Simulation summary

wurtzite GaN, Be–Mg defect pair (Be_Ga–Mg_Ga), charge -1, spin 1/2, about C1 symmetry, nucleus: Ga with 4 N at 1.94 to 1.96 Å, 3.44 Å from the atom with the most spin
functional: DD-PBE0 on HSE06 geometries
remark: the isotropic part lacks core polarization
isotropic hyperfine parameter a(⁶⁹Ga): -17.9 MHz
anisotropic part (A∥ − a_iso)/2 of the ⁶⁹Ga hyperfine interaction: 0.48 MHz